[ωB97X-D3(BJ)] transition state for WCl5 + Si(OH)(NH2)3 → W(OSi(NH2)3)Cl4 + HCl in the gas phase, doublet path; second reactant: a molecular model of a silanol on nitride; surface modeled: silicon nitride: bond-forming H···Cl distance = 1.48 Å, Mayer bond order between the bond-forming H and Cl atoms = 0.61